Calculated properties

Within PBE+D3, a sheet of CuSn3O4 (remark: doubtful: it includes the strain energy of another functional's geometry) is found to have an E_mix (reference: SnO and CuO sheets of the same type) of -0.821 meV atom⁻¹.